{"compound": "palladium gold antimonide Pd12Au3Sb", "space_group": "P4/mmm, tetragonal", "system": "neutral point defect H_i, 32-atom cell, from the pure elements", "method": "r2SCAN", "formation energy [eV]": -0.15}